Calculated properties

lone Pt adatom at a square-microfaceted A step on Cu(111) / transition-state theory on PBEsol with r²SCAN+rVV10's prefactor (remark: the same calculation in r2SCAN+rVV10 missed its lab check on barriers; the adatom is metastable, as it's lower once it enters or rearranges the surface; only a scale, as the barrier is under 3 kT) / intralayer hop rate per path on the terrace, 100 °C 8.9e+10 s⁻¹ / intralayer hop rate per path on the terrace, 250 °C 1.9e+11 s⁻¹ / intralayer hop rate per path on the terrace, 400 °C 3e+11 s⁻¹
isolated Co adatom at the B-type step (triangular microfacet) on Os(0001) / transition-state theory on PBEsol with r²SCAN+rVV10's prefactor (remark: the same calculation in r2SCAN+rVV10 missed its lab check on barriers) / intralayer hop rate per path on the terrace, 25 °C 490000 s⁻¹ / intralayer hop rate per path on the terrace, 100 °C 1.1e+07 s⁻¹ / intralayer hop rate per path on the terrace, 250 °C 4.1e+08 s⁻¹ / intralayer hop rate per path on the terrace, 400 °C 3e+09 s⁻¹
isolated Rh adatom at the B-type step (triangular microfacet) on Al(111) / transition-state theory on RPBE with r²SCAN+rVV10's prefactor (remark: the same calculation in r2SCAN+rVV10 missed its lab check on barriers; the adatom is metastable, as it's lower once it enters or rearranges the surface; the prefactor is assumed, and may be tenfold off; only a scale, as the barrier is under 3 kT) / intralayer hop rate per path on the terrace, 400 °C 1.8e+11 s⁻¹
single Ru adatom at a type-A step edge (square microfacet) of Ru(0001) with every third edge atom replaced by Ta / transition-state theory on r²SCAN+rVV10 with PBEsol's prefactor (remark: this method missed its lab check on barriers; the slab's magnetism may be an artefact; the added element's arrangement is assumed) / intralayer hop rate per path on the terrace, 25 °C 20000 s⁻¹ / intralayer hop rate per path on the terrace, 100 °C 900000 s⁻¹ / intralayer hop rate per path on the terrace, 250 °C 6.9e+07 s⁻¹
a single Zr adatom at a B step (with a triangular microfacet) of Pt(111) / transition-state theory on PBEsol (remark: the same calculation in r2SCAN+rVV10 missed its lab check on barriers; the adatom is metastable, as it's lower once it enters or rearranges the surface) / intralayer hop rate per path on the terrace, 25 °C 1.5e+09 s⁻¹ / intralayer hop rate per path on the terrace, 100 °C 6.8e+09 s⁻¹ / intralayer hop rate per path on the terrace, 250 °C 3.8e+10 s⁻¹ / intralayer hop rate per path on the terrace, 400 °C 9.8e+10 s⁻¹
isolated Ni adatom at the B-type step (triangular microfacet) on Mg(0001) / transition-state theory on PBEsol with r²SCAN+rVV10's prefactor (remark: the same calculation in r2SCAN+rVV10 missed its lab check on barriers; the adatom is metastable, as it's lower once it enters or rearranges the surface; only a scale, as the barrier is under 3 kT) / intralayer hop rate per path on the terrace, 250 °C 1.7e+11 s⁻¹ / intralayer hop rate per path on the terrace, 400 °C 3.1e+11 s⁻¹
lone rhodium adatom at an A step on Rh(111) whose edge has zinc in every second site / transition-state theory on PBEsol (remark: the same calculation in r2SCAN+rVV10 missed its lab check on barriers; the added element's arrangement is assumed; the prefactor is assumed, and may be tenfold off; only a scale, as the barrier is under 3 kT) / intralayer hop rate per path on the terrace, 400 °C 3.8e+11 s⁻¹
single Bi adatom at a close-packed step on the Mo(110) surface / transition-state theory on RPBE with r²SCAN+rVV10's prefactor (remark: the same calculation in r2SCAN+rVV10 missed its lab check on barriers) / intralayer hop rate per path on the terrace, 25 °C 16000 s⁻¹ / intralayer hop rate per path on the terrace, 100 °C 630000 s⁻¹ / intralayer hop rate per path on the terrace, 250 °C 4.1e+07 s⁻¹ / intralayer hop rate per path on the terrace, 400 °C 4.2e+08 s⁻¹